DFT results

AlSiSe<sub>3</sub> in P-31m, No. 162 / HSE06 / computed band gap 2.61 eV
Ho3TlN in Pm-3m, cubic / RPA on RPBE's orbitals, for r2SCAN's lowest face / surface energy by the RPA 1.35 J/m²
In<sub>2</sub>HfS<sub>3</sub> in P2<sub>1</sub>/m, No. 11 / HSE06 / computed least direct gap 0.98 eV / computed band gap with spin-orbit coupling 0.55 eV / density 5.34 g/cm³ / energy above competing phases 43 meV/atom
Y<sub>2</sub>InSn<sub>3</sub> in Cmmm, No. 65, (010) surface plane / r2SCAN / work function 3.56 eV
spinel Zn2SnO4 in Fd-3m / r2SCAN / density 6.46 g/cm³ / energy above competing phases 116 meV/atom / cohesive energy 4.13 eV/atom [experiment: density 6.393 g/cm³ (spinel, X-ray density)]
HfMoAl in Amm2, No. 38 / r2SCAN (remark: 30% if the elements aren't told apart) / share of the equilibrium shape on its main form of face 17 %
Zn<sub>16</sub>W<sub>7</sub>MoO<sub>32</sub> in C2, No. 5 / r2SCAN+U / density 6.53 g/cm³
InSiO<sub>3</sub> in P-31m, No. 162 / HSE06 / computed least direct gap 4.35 eV
cubic zinc nitride, point defect Co<sub>i</sub> / r2SCAN (remark: may include the filling of a band, with the framework broken) / binding energy of one added Co atom -2.75 eV
Zn<sub>2</sub>InGaO<sub>5</sub> in P6<sub>3</sub>/mmc, No. 194 / r2SCAN / formation energy -1.83 eV per atom
Li4Sc2O5 in Cmmm / the study of doping limits (r2SCAN, against HSE06's band edges) / n-type doping limit below the conduction-band bottom 0.68 eV / p-type doping limit above the valence-band top 0.82 eV / lower doping limit 0.68 eV
WReB in Fmmm, No. 69, (131) surface plane / r2SCAN / work function 4.88 eV
nickel monoboride in Cmcm, No. 63, (130) surface plane, no spin / r2SCAN / surface energy 1.98 J/m²
BaRuB in P4/nmm, No. 129 / r2SCAN / formation energy -0.31 eV per atom
potassium tetraperoxotantalate in I-42m, No. 121 / r2SCAN+rVV10 / bulk modulus 43 GPa
HfW23N48 in C222 / HSE06 / computed band gap 0.00 eV